crystal	space group	theory	remark	calculated energy gap [eV]
CsInSi₇Te₁₂	P1, triclinic	HSE06 hybrid DFT	-	2.47
BeCP2	I-42d	GW (G₀W₀@r2SCAN)	-	2.14
HgSn₆	Cmcm, orthorhombic	r2SCAN+rVV10	-	0.16
La3Mg2N4	R-3m	r2SCAN meta-GGA	-	0.00
CaY₃BiSe₃	Pm-3m, cubic	r2SCAN+rVV10	-	0.00
CuPd₃O₄	Pnnm, orthorhombic	HSE06 hybrid DFT	-	1.82
Ag2CdSiSeS3	Cm	HSE06 hybrid DFT	-	1.84
BiTa3S6	R-3c	HSE06 hybrid DFT	without spin-orbit coupling	0.18
Th₂Ta₂ON₄S₂	I4/mmm, tetragonal	HSE06 hybrid DFT	-	1.63
Li₂GaGeO₃N	Ama2, orthorhombic	HSE06 hybrid DFT	-	4.50
LaVN₂	I-42d, tetragonal	HSE06 hybrid DFT	-	0.00
vanadium dioxide fluoride	Cc, monoclinic	HSE06 hybrid DFT	-	2.98
HfSnS3	P21/c	r2SCAN+rVV10	-	1.32
BaAgCuSiTe4	I-4	HSE06+D3	-	0.82
ordered Hg₀.₄Zn₀.₆S	C2, monoclinic	r2SCANh	-	1.87
Na2PtH4	I4/mmm	PBE0	-	3.94